| crystal | system | method | remark | relaxation volume (charge +2, Fermi level at the valence band top) [Å³] | relaxation volume (charge +2, Fermi level at the conduction band bottom) [Å³] |
|---|---|---|---|---|---|
| θ-aluminum oxide | interstitial manganese, in the lowest form on its migration path | PBEsol | not checked against measurements | 15.8 | 30.2 |